{"compound": "(11-20) rhombohedral Nb2WTiC4 surface", "space_group": "R3m, #160", "system": "7.7 Å film", "method": "BEEF-vdW", "remark": "doubtful: it includes the strain energy of another functional's geometry", "surface energy [J/m²]": 3.07}
{"compound": "monoclinic SbSe2", "space_group": "C2/m, #12", "method": "HSE06+D3", "lattice constant a [Å]": 16.20, "lattice constant b [Å]": 4.048, "lattice constant c [Å]": 12.34, "density [g/cm³]": 5.625, "mean distance to the nearest neighbour [Å]": 2.504, "β of the conventional cell [°]": 125.3}